We ran r2SCAN-D4/SMD//B3LYP-D4 with no outer waters on the aqueous conversion of [SrF(OH)(H2O)6] (distorted dodecahedral, singlet) to [SrF(OH)(H2O)5] (capped trigonal prismatic, singlet) (balanced by liquid water) (remark: not checked against measurements) and found that its change in standard Gibbs free energy at 25 °C is 5.4 kJ/mol.
We ran r2SCAN-D4/SMD//B3LYP-D4 on the attack of HF2⁻ on SiF3-OSi(CH3)3 (a cluster representing a silylated oxide or low-κ dielectric film) that breaks the Si–O bond in water (3 further explicit waters, etchant at 1 mol/L, associative path) (remark: this method missed its lab check; no saddle was found, so a constrained structure stands in for it) and found that its G(TS1) − G(separated reactants) for Si–F formation at 25 °C is 27.8 kJ/mol.
When the reaction cyclo[CH(O)CHCHCHCH]* + O* → cyclo[CCHCH(O)CHCH]* + OH* on Ir(211) is calculated with r2SCAN+rVV10//rev-vdW-DF2 (remark: not checked against measurements), the ΔE_r (each adsorbed species calculated separately) is 0.70 eV.
We ran DFT (PBEsol) on boron-doped wurtzite GaN (20.8% of cation sites) (stress-free, one quasi-random Ga38B10N48 cell, lowest unconstrained path found for polarization reversal in 48 formula units) (remark: not checked against measurements) and found that its energy barrier for polarization reversal is 111.6 meV per formula unit.
We ran ωB97M-V//ωB97X-D3(BJ) on the gas-phase dissociative ionization e⁻ + ZrF(NMe2)2 → Zr(NMe2)2⁺ + F + 2 e⁻ (remark: not checked against measurements) and found that its thermodynamic threshold (T = 0 K) is 12.40 eV.
We ran rev-vdW-DF2 on the step in which adsorbed MoO2Cl2 and adsorbed Zn react to give adsorbed MoO2Cl and adsorbed ZnCl on Mo(110) (remark: this method missed its lab check; only an estimate, as no saddle converged) and found that its activation energy E_a (reference: reactants adsorbed separately) is 0.75 eV.
When a surface Ge atom (bonded to H, Si and Ge, and to In of the adsorbate; 0.2 Å above the adsorbate-free surface's top heavy atom; one of 2 alike) beside reacted InMe3 (split into CH3In (on Ge) and 2 × CH3 (on Si)) on H/Si0.5Ge0.5(100)-(2×1) with two H per dimer, one on each atom (coverage 0.82 per nm²) is calculated with PBEsol ΔSCF on r2SCAN+rVV10 geometries (remark: its lab check passed, but had no case like this; one random arrangement of the alloy; a 3p hole stands in for the 3d one; other products may be lower), the Ge 3d5/2 core-electron binding energy (CEBE) from the adsorbate-free substrate's vacuum level on a scale anchored to one measured line is 33.68 eV and the ΔE_B(Ge 3d5/2) relative to the substrate line is -0.01 eV.
When Ta5Ga3 (I4/mcm) (r2SCAN structure) is calculated with DFT (PBEsol), the Fermi velocity averaged over the Fermi surface is 3.12 ×10⁵ m/s.
When the reaction AlMe3 → AlMe2* + Me* (AlMe3 = trimethylaluminium) at a full inhibitor layer of aniline (bound by aniline → C6H6N* + ½ H2; 2.0 per nm²), less one molecule per cell, on bare W(110) slab (1.48 nm² cell) is calculated with r2SCAN+rVV10, the reacting Al-C distance at the transition state is 2.23 angstrom, the reacting Al-W distance at the transition state is 2.73 angstrom and the reacting C-W distance at the transition state is 2.44 angstrom.
When an O atom (bonded to 2 In and 2 Zn; 3.32 Å from the defect) at an O vacancy holding one H (charge +1; as H on metal; the missing O was bonded to 3 In and 1 Ga; nearest metals In at 2.0 Å, In at 2.2 Å, In at 2.3 Å, Ga at 2.8 Å and Zn at 3.2 Å) in a-In–Ga–Zn–O with cation ratio In:Ga:Zn = 3:1:2 is calculated with HSE06 on r2SCAN geometries (remark: such values missed their lab check; a learned potential made the glass; the sign means little, as η is near 1), the nuclear quadrupole coupling constant C_Q of ¹⁷O is 2.74 MHz.
When an O atom (of a hydroxyl; neighbours Ga at 1.89 Å (which has 4 O), Zn at 2.00 Å (4 O), In at 2.48 Å (6 O); H at 1.017 Å; 1.02 Å from the defect) at interstitial H (charge +1; as a hydroxyl; nearest metals Zn at 2.4 Å, In at 2.6 Å, Ga at 2.6 Å, In at 2.8 Å and In at 2.9 Å) in amorphous InGaZnO4 (cooled at 270 K/ps) is calculated with r2SCAN with half a core hole (remark: such values missed their lab check; a learned potential made the glass), the O K-edge XAS onset shift vs. the same atom in the defect-free structure is 1.89 eV and the ΔE_centroid (O K-edge XAS, relative to the same atom without the defect) is 1.91 eV.
When boron-doped wurtzite Al0.67Sc0.33N (16.7% of cation sites) ((0001) film at -3% biaxial strain, one quasi-random Al24Sc16B8N48 cell) is calculated with DFT (PBEsol) (remark: not checked against measurements), the a is 3.126 angstrom and the unit-cell parameter c is 4.991 angstrom.